First-principles data

Within r²SCAN+rVV10, AlMe3 adsorbed on bare θ-TaN(0001), ending in Ta (coverage 1.12 per nm², intact) (remark: this method missed its lab check; the surface is metastable, as it has a lower form; at best metastable, as a reacted form is lower in r2SCAN+rVV10) is found to have an adsorption energy (against half a free Al2Me6 molecule) of -2.03 eV.